Calculations on Nb2V2TaSi10 (I4/mmm) with GGA-PBEsol yield a V/N of 13.7 Å³/atom.
With r²SCAN, we obtain for LiSb3O4Br2 (Amm2) ((100) plane strained biaxially by -2%) a V/N of 17.0 Å³/atom.